DFT results

DFT (r2SCAN) run on orthorhombic magnesium silicon nitride finished: E_form = -1.37 eV per atom
r²SCAN+U run on CoBiSrSbO6 [P-1, #2] finished: E_form = -1.90 eV per atom
DFT (r2SCAN) run on Ca2LaGaS5 (calcium lanthanum gallium sulfide) [Pnma, #62] finished: E_form = -1.96 eV per atom
r²SCAN+rVV10 run on MgSb3 (magnesium antimonide) [Im-3, #204], no spin finished: E_form = -0.07 eV per atom
DFT (r2SCAN) run on TbFe4Ge2 (terbium iron germanide) [P42/mnm, #136] finished: E_form = -0.28 eV per atom
r²SCAN+rVV10 run on GaSnTaS5 [P-3], no spin finished: E_form = -0.82 eV per atom
r²SCAN+U+rVV10 run on MnInO(AsO4) [P-1] finished: E_form = -1.80 eV per atom
DFT (r2SCAN) run on Pt2NiIn [Cmcm] finished: E_form = -0.34 eV per atom